DFT results

Calculations on intermetallic TiTa4Mo (C2/m, #12) (uniaxial strain ε = -1.5% along [100]) with r2SCAN yield a maximum first-shell Mo–neighbour separation r_max of 2.826 Å and a mean transverse normal strain of 0.559 %. With r2SCAN, we obtain for intermetallic TaMo5 (Cmmm, #65) (at p = 10 GPa) a maximum first-shell Mo–neighbour separation r_max of 2.729 Å and a volumetric change of -3.485 %. Calculations on intermetallic MoPt2 (Immm, #71) (uniaxial strain ε = -1% along [100]) with r2SCAN yield a maximum first-shell Mo–neighbour separation r_max of 2.796 Å and a mean transverse normal strain of 0.276 %. Calculations on Pt2Mo-type MoNi2 (-1.5% (001) biaxial strain) with r2SCAN yield a maximum first-shell Mo–neighbour separation r_max of 2.564 Å and a perpendicular strain ε_⊥ along the (001) normal of 1.236 %. With rVV10, we obtain for SnMoS4 (tin molybdenum sulfide) (Cm, #8) (+3% (100) biaxial strain) a maximum first-shell Mo–neighbour separation r_max of 2.537 Å and a perpendicular strain ε_⊥ along the (100) normal of -1.801 %. Calculations on Mo2TiSi3 (molybdenum titanium silicide) (Amm2, #38) (uniaxial strain ε = +0.75% along [010]) with r2SCAN yield a maximum first-shell Mo–neighbour separation r_max of 3.236 Å and a mean transverse normal strain of -0.165 %. With r2SCAN, we obtain for intermetallic ZrTiTa2Mo6 (Amm2, #38) (-1% (001) biaxial strain) a maximum first-shell Mo–neighbour separation r_max of 3.279 Å and a perpendicular strain ε_⊥ along the (001) normal of 0.990 %. With r2SCAN, we obtain for LaMoN3 (lanthanum molybdenum nitride) (Pmc21, #26) a maximum first-shell Mo–neighbour separation r_max of 2.007 Å. With r2SCAN, we obtain for InMoO4F (C2/m) (at 1.5 GPa) a maximum first-shell Mo–neighbour separation r_max of 1.760 Å and a volumetric change of -8.337 %. Calculations on wolframite-type MgMoO4 (at p = 4 GPa) with r2SCAN yield a maximum first-shell Mo–neighbour separation r_max of 1.875 Å and a volumetric change of -2.614 %. Calculations on BaSrMo2O8 (Pm) (+1.6% biaxial strain in the (100) plane) with HSE06 yield a maximum first-shell Mo–neighbour separation r_max of 1.788 Å and a perpendicular strain ε_⊥ along the (100) normal of -1.849 %. Calculations on HfMoGe (Pnma) (+1.5% biaxial strain in the (100) plane) with r2SCAN yield a maximum first-shell Mo–neighbour separation r_max of 2.767 Å and a perpendicular strain ε_⊥ along the (100) normal of -1.209 %. With r2SCAN, we obtain for ZrMo2O8 (zirconium molybdenum oxide) (Pmn21, #31) (uniaxial strain ε = -1% along [001]) a maximum first-shell Mo–neighbour separation r_max of 1.813 Å and a mean transverse normal strain of 0.316 %. Calculations on WMo2STe3Se2 (Cm, #8) (+3% (001) biaxial strain) with r2SCAN+rVV10 yield a maximum first-shell Mo–neighbour separation r_max of 2.741 Å and a perpendicular strain ε_⊥ along the (001) normal of -2.147 %. Calculations on ordered Mo0.75W0.25O3 (Cm, #8) (at p = 6 GPa) with r2SCAN yield a maximum first-shell Mo–neighbour separation r_max of 1.784 Å and a volumetric change of -4.030 %. With r2SCAN+rVV10, we obtain for WMo3Te8 (Imm2) (+3% biaxial strain in the (010) plane) a maximum first-shell Mo–neighbour separation r_max of 2.747 Å and a perpendicular strain ε_⊥ along the (010) normal of -1.439 %. Calculations on MoNi5 (Cmmm) (at 8 GPa) with r2SCAN yield a maximum first-shell Mo–neighbour separation r_max of 2.500 Å and a volumetric change of -3.058 %. With r2SCAN+D3(BJ), we obtain for Mo3S2SeTe3 (Cm, #8) (at p = 6 GPa) a maximum first-shell Mo–neighbour separation r_max of 2.701 Å and a volumetric change of -9.591 %.